Calculated properties

Compound, Symmetry, Theory, Result, experimental value
Zr4Te3S, P-6m2, DFT-r2SCAN, formation energy -1.20 eV/atom, -
Rh3TaH, No. 221, DFT-PBEsol, product of λ and the phonons' mean square energy 265 meV²; logarithmic mean energy of the phonons that couple 21.1 meV, -
InLiSi2O6 pyroxene, -, DFT-r2SCAN, magnetic moment 0.00 μB/atom, -
BiNaO3, No. 221, DFT-r2SCAN, formation energy -1.10 eV/atom, -
Ir2SrBP, No. 129, "a learned potential, on a structure that the potential relaxed and DFT didn't", "volume by a learned potential, on a structure that it relaxed and DFT didn't 16.76 Å³ per atom; formation energy by a learned potential, on a structure that it relaxed and DFT didn't -0.689 eV per atom; energy above rivals by a learned potential, on a structure that it relaxed and DFT didn't 62 meV per atom", -
defect chalcopyrite Ga2HgSe4, No. 82, DD-r2SCANH with spin-orbit coupling, calculated band gap 1.94 eV, "band gap = 1.95 eV (300 K, unpolarized, optical absorption)"
BePtSi, No. 216, DFT-r2SCAN, magnetic moment 0.00 μB/atom, -
CaYRh4Sn2, P4/mmm, DFT-r2SCAN, density 9.08 g/cm³; cohesive energy 5.00 eV/atom; states at Fermi level 0.61 per eV per atom, -